Computed values

crystal; symmetry; case; functional; εs
rocksalt barium telluride; Fm3̄m, No. 225; uniaxial strain ∥ [111]: -4.5%, transverse dimensions constant; PBEsol; 12
lithium hexafluorostannate; P3̄1m, No. 162; -0.5% [112̄0] uniaxial strain; r2SCAN; 7